Simulation summary

We ran r²SCAN+rVV10 on NaZnMoO4(OH) [Pnma] and found that its magnetic moment per atom is 0.00 μB per atom.